Simulation summary

The nearest metal to an H on metal at an O vacancy holding one H (charge +1) in amorphous InZnO_x (In/Zn = 2/1) was studied in r²SCAN ΔSCF (remark: not checked against measurements; a learned potential made the glass; some sites aren't minima in HSE06; some sites include a lasting rearrangement of the glass), where its intersite spread in the chemical shift of the In 3d photoelectron binding energy (1σ, restricted to the 17 sites where that atom is In) equals 0.25 eV.
Within LAK ΔSCF on r²SCAN geometries, a metal with a share of the trapped electrons at an O vacancy holding one H (charge -1; with two electrons trapped on metals) in amorphous InGaZnO_x (In/Ga/Zn molar ratio 3/1/2) (remark: not checked against measurements; a learned potential made the glass; most sites may ionize in a larger cell; some sites aren't minima in HSE06; some sites include a lasting rearrangement of the glass; most sites are probably less stable than at charge +1) is found to have an intersite spread in the chemical shift of the In 3d photoelectron binding energy (1σ, restricted to the 28 sites where that atom is In) of 0.32 eV.